First-principles data

the surface reaction HF_ads + O_ads → OH_ads + F_ads on Mo(111) was studied in harmonic transition-state theory on RPBE//rev-vdW-DF2, where its log10 of the forward rate constant in s⁻¹ at 200 °C, per site at unit coverages equals 10.4, its log10 of the forward rate constant in s⁻¹ at 300 °C, per site at unit coverages equals 10.9 and its log10 of the forward rate constant in s⁻¹ at 400 °C, per site at unit coverages equals 11.2.